First-principles data

rev-vdW-DF2 run on AlI3 on Al-terminated Al3Ti(110) with 8.6 Br atoms per nm² preadsorbed, in-plane cell area 1.4 nm² (remark: the surface itself rearranges; the layer rearranges into a lower form than its reference; an adsorbed state may be short-lived; it may split as it lands; the layer has a lower arrangement that the search missed; may include a further rebuilding of the surface) finished: maximum Al-I bond length within the adsorbate = 2.53 Å